Simulation summary

[r2SCAN] Ti vacancy in a stack of monoclinic HfO2(010) between TiN(001) electrodes, electrode plane in contact with the oxide, interface 1, first shell of 5 N + 1 O, defect coverage 9.4×10¹³ cm⁻² (remark: one site in one model; only its sign was checked against measurements): ΔΦ_B,n (> 0 when the effective work function increases) = 0.42 eV